Calculated properties

CaIn₈Y₃ (#160)
functional: DFT-r2SCAN
formation energy per atom: -0.47 eV atom⁻¹

Cs2CrClBr5 (I4mm)
functional: PET-OMat-S (machine-learned potential)
formation energy per atom: -1.38 eV atom⁻¹

GaPSiSr₂ (#11)
functional: DFT-r2SCAN
formation energy per atom: -0.77 eV atom⁻¹

Ni2B (P63/mmc)
functional: DFT-HSE06
formation energy per atom: -0.02 eV atom⁻¹
experimental value: Ni2B (tetragonal, I4/mcm): formation enthalpy = -63.8 kJ/mol (298 K)

IrO₄Ta (#31)
functional: SCAN
remark: doubtful: it includes the strain energy of another functional's geometry
formation energy per atom: -1.96 eV atom⁻¹

SnTe₆Zn₅ (#156)
functional: SevenNet-l3i5 (machine-learned potential)
formation energy per atom: -0.42 eV atom⁻¹

Pt₆SnTa (#123)
functional: MACE-MPA-0 (machine-learned potential)
formation energy per atom: -0.55 eV atom⁻¹

PbAt2 (R-3m)
functional: rVV10
formation energy per atom: -0.69 eV atom⁻¹